Simulation summary

Calculations on CoNbTaTi in No. 216 with TM yield a cell volume per atom of 15 A^3/atom.

With optB88-vdW, we obtain for NZn in No. 216 a cell volume per atom of 12 A^3/atom.

With PBEsol, we obtain for zinc-blende GaSb in F-43m (remark: doubtful: the gap is so narrow that the bands may be crossed or inverted) a computed smallest valence-to-conduction band gap at the same k-point of 0.017 eV. Measurements on it find a band gap of 0.67 eV (zincblende, 300 K).

With MS2, we obtain for cubic perovskite barium metasilicate a cell volume per atom of 11 A^3/atom.

Calculations on AgF₆KPt in No. 149 with HSE06 yield a computed smallest valence-to-conduction band gap at the same k-point of 4.025 eV.

Calculations on HgS₂Te₃Zn₄ in No. 160 with PET-OMAD-S (machine-learned potential) (remark: without LO-TO splitting) yield a highest Γ-point phonon frequency of 316 cm-1.

Calculations on Ne (neon) in No. 225 with GLLB-SC (remark: doubtful: the result may owe much to the strain of another method's geometry) yield a harmonic average of the effective mass of holes over crystal directions of 7.912 mₑ.

Calculations on NpB12 in Fm-3m with HISS yield a cell volume per atom of 8 A^3/atom.

With SCAN, we obtain for N₄S₃SeSr₁₀ in No. 1 (remark: doubtful: it includes the strain energy of another functional's geometry) a formation energy of -1.4 eV atom⁻¹.

With r2SCAN, we obtain for LiRuS₃ in No. 148 a cell volume per atom of 17 A^3/atom.

Calculations on Co₈Nb₂TaW in No. 156 with r2SCAN yield a cell volume per atom of 12 A^3/atom.

Calculations on IrPrSi in No. 129 with HSE06 yield a computed energy gap of 0.0 eV.

With GAM, we obtain for LaPd₄Zn in No. 216 a formation energy of -0.5 eV atom⁻¹.

With BLYP, we obtain for Ga4BPAs4 in Imm2 (+2% biaxial strain in the (100) plane, other dimensions held) a strain energy per atom of 8.114 meV atom⁻¹ and an average in-plane normal stress (+ tensile, − compressive) of 2.728 GPa.

With TM, we obtain for Co₂Cr in No. 62 (lattice fixed to that of CrRh₂) (remark: doubtful) a spin polarization near the Fermi level of -45.41 % and a maximum local spin moment of 2.555 Bohr magnetons.

With PBEsol, we obtain for InGaB2As4 in P1 (+1.5% biaxial strain in the (001) plane, other dimensions held) a strain energy per atom of 5.236 meV atom⁻¹ and an average in-plane normal stress (+ tensile, − compressive) of 2.916 GPa.

With TM, we obtain for Co7Ir in I4/mmm (remark: doubtful: it includes the strain energy of another functional's geometry) a formation energy of 0.1 eV atom⁻¹.

With WC, we obtain for AgErIn in No. 189 a magnetic moment per atom of 0.8 μB/atom.

With MACE-MPA-0 (machine-learned potential), we obtain for FeGaMnW in No. 215 a Hill shear modulus of 78.12 GPa, a Young's modulus (Voigt–Reuss–Hill average) of 203.4 GPa, a highest Γ-point phonon frequency of the simulation cell of 247.5 cm-1, an energy relative to the F4̄3m ordering of 4.953 meV atom⁻¹, a Hill-averaged Poisson ratio of 0.302 and an isotropic aggregate VP of 4.872 km/s.

Calculations on BaHf₂O₆Pb in No. 25 (shear strain of +4.5% between the [001] and [010] directions) with PBEsol (remark: doubtful) yield a harmonic average of the effective mass of holes over crystal directions of 1.603 mₑ.

Calculations on BF₁₅O₃Te₃ in No. 176 with r2SCAN+D3(BJ) yield an electron effective mass of 1.13 mₑ.

Calculations on As₅S₃SbSe₆ in No. 8 (+3% [100] uniaxial strain, lateral dimensions fixed) with HSE06+D3(BJ) yield a computed smallest valence-to-conduction band gap at the same k-point of 1.040 eV.

Calculations on Br₂FHPb₂ in No. 115 with MS2 yield a computed energy gap of 2.5 eV.

With PBEsol, we obtain for RuAgF6 in P-31c an electron effective mass of 2.97 mₑ.